Calculated properties

Within r2SCAN, Bi₂Zr₄AsP (P3̄m1) is found to have a heat of formation of -1.04 eV per atom.
PuLaBr₅ (P2₁/m) was studied in r2SCAN+rVV10, where its heat of formation equals -2.07 eV per atom.
Tl2PaSb2Se6 (C2/m) was studied in r2SCAN+rVV10, where its heat of formation equals -0.70 eV per atom.
AuI₂ (C2/m) was studied in r2SCAN+rVV10, where its heat of formation equals -0.02 eV per atom.
Within r2SCAN, Am₃O₄Br (Cmcm) is found to have a heat of formation of -3.05 eV per atom.
Within r2SCAN+rVV10, CaLa2YBi4 (P2/m) is found to have a heat of formation of -1.12 eV per atom.
Co₁₉Y₅ (R3̄m) was studied in r2SCAN, where its heat of formation equals -0.08 eV per atom.
OsNbSb (F4̄3m) was studied in r2SCAN, where its heat of formation equals -0.39 eV per atom.